First-principles data

1. Ni5 Sb2 (C2/m), (100) surface, top layer half a plane of Ni, then NiSb, NiSb, 2 Ni and 2 Ni: DFT-r2SCAN outer atoms move out from slab middle (Ni) -0.27 Å